Calculated properties

When Pb8Se3S5 [P2/m] is calculated with LAK (remark: doubtful), the average electron effective mass is 0.21 m₀.